Calculated properties

Task: estimate the PET-OMat-S (machine-learned potential) result for Sc on the vanadium site in rock-salt vanadium monocarbide (Fm-3m) (1 in 16).
Answer: energy of substitution 0.18 eV

Task: estimate the SCAN result for Li on the Cu site in θ-CuAl2 (1 in 8) (remark: doubtful: it includes the strain energy of another functional's geometry).
Answer: energy of substitution 0.94 eV